Simulation summary

[r²SCAN+U, averaged at 300 K] wurtzite MnO: average effective mass of holes = 2.54 m_e
[r²SCAN, averaged at 300 K] Tl4PbO3 (P3m1, No. 156): average effective mass of holes = 1.31 m_e